AgBTeSe in I212121, #24; HSE06 hybrid DFT; mean distance from Te to its 2 nearest neighbours: 2.292 Å
NaAlSnTeSe3 in P1, #1; r2SCAN meta-GGA; mean distance from Te to its 2 nearest neighbours: 2.693 Å